Simulation summary

ZrAg<sub>3</sub>Y<sub>3</sub>Te<sub>8</sub> (R-3m); r2SCAN+rVV10 shifted to the HSE06 gap; index of refraction at 589 nm for light polarized perpendicular to the c-axis 3.85; index of refraction along c at a wavelength of 589 nm 3.70
C<sub>26</sub>H<sub>26</sub>Br<sub>2</sub>CuN<sub>6</sub>O<sub>2</sub>S<sub>2</sub> (P-1); r2SCAN+rVV10 shifted to the HSE06 gap; 589 nm refractive index along an indicatrix axis inclined at 52° to a 1.69; 589 nm refractive index along an indicatrix axis inclined at 42° to a 1.85; 589 nm refractive index along an indicatrix axis inclined at 37° to b 2.01
TlIn2Br3 (P21/m); r2SCAN+rVV10 shifted to the HSE06 gap; n (λ = 589 nm, E at 17° to c) 2.73; 589 nm refractive index along an indicatrix axis inclined at 10° to a 2.89; n<sub>b</sub>(589 nm) 3.04
ZrMn<sub>2</sub>O<sub>6</sub> (C2/m); r2SCAN+U shifted to the HSE06 gap; n (λ = 589 nm, E at 28° to c) 2.50; 589 nm refractive index along an indicatrix axis inclined at 57° to a 2.66; n<sub>b</sub>(589 nm) 2.87
C<sub>15</sub>H<sub>11</sub>BrO (P-1); r2SCAN+rVV10 shifted to the HSE06 gap; principal refractive index at 589 nm approximately along b* 1.63; 589 nm refractive index along an indicatrix axis inclined at 21° to a 1.95; n (λ = 589 nm, E at 22° to c) 2.42
Cs<sub>2</sub>TeBr<sub>4</sub>Cl<sub>2</sub> (I4/mmm); r2SCAN+rVV10 shifted to the HSE06 gap; index of refraction at 589 nm for light polarized perpendicular to the c-axis 2.38; index of refraction along c at a wavelength of 589 nm 2.13
potassium yttrium carbonate (KY(CO<sub>3</sub>)<sub>2</sub>) (C2/c); r2SCAN shifted to the HSE06 gap; n (λ = 589 nm, E at 25° to c) 1.56; 589 nm refractive index along an indicatrix axis inclined at 45° to a 1.69; n<sub>b</sub>(589 nm) 1.69
AlPbBrCl<sub>4</sub> (C2/m); r2SCAN shifted to the HSE06 gap with spin–orbit coupling; n<sub>b</sub>(589 nm) 1.79; 589 nm refractive index along an indicatrix axis inclined at 25° to a 1.86; n (λ = 589 nm, E at 48° to c) 1.90
CaBiNiO5 (P21/c); r2SCAN+U shifted to the HSE06 gap; refractive index n at 589 nm for polarisation normal to (100) 2.09; index of refraction along c at a wavelength of 589 nm 2.20; n<sub>b</sub>(589 nm) 2.29
Pb<sub>6</sub>O<sub>10</sub>B<sub>3</sub>F (Pbcm); r2SCAN shifted to the HSE06 gap; n (E ∥ a, λ = 589 nm) 2.07; n<sub>b</sub>(589 nm) 2.16; index of refraction along c at a wavelength of 589 nm 2.13
Ce₃AgS₆ (Cmc2₁); r2SCAN shifted to the HSE06 gap; n (E ∥ a, λ = 589 nm) 2.96; n<sub>b</sub>(589 nm) 2.70; index of refraction along c at a wavelength of 589 nm 3.02
Pb<sub>2</sub>TeBr<sub>2</sub> (P-3m1); r2SCAN+rVV10 shifted to the HSE06 gap; index of refraction at 589 nm for light polarized perpendicular to the c-axis 3.41; index of refraction along c at a wavelength of 589 nm 3.18
BaSb<sub>2</sub>S<sub>4</sub> (P2<sub>1</sub>/c); r2SCAN+rVV10 shifted to the HSE06 gap; n (λ = 589 nm, E at 36° to c) 3.02; n<sub>b</sub>(589 nm) 3.10; 589 nm refractive index along an indicatrix axis inclined at 25° to a 3.57
AuCsSe (Cmcm); r2SCAN+rVV10 shifted to the HSE06 gap; n (E ∥ a, λ = 589 nm) 2.05; n<sub>b</sub>(589 nm) 2.40; index of refraction along c at a wavelength of 589 nm 2.51
RbLu(SO4)2 (P2/c); r2SCAN shifted to the HSE06 gap; n (λ = 589 nm, E at 24° to c) 1.62; n<sub>b</sub>(589 nm) 1.65; 589 nm refractive index along an indicatrix axis inclined at 18° to a 1.66
TiVP<sub>3</sub>O<sub>12</sub> (R3c); r2SCAN shifted to the HSE06 gap; index of refraction at 589 nm for light polarized perpendicular to the c-axis 2.30; index of refraction along c at a wavelength of 589 nm 2.20